We ran GGA-PBEsol on Cu4Si (I4/m) (+1% uniaxial strain along [110], other dimensions held) and found that its density of states within about 0.2 eV of the Fermi level is 0.260 states/eV per atom, its energy relative to the unstrained cell is 0.933 meV/atom and its uniaxial stress, positive in tension is 2.528 GPa.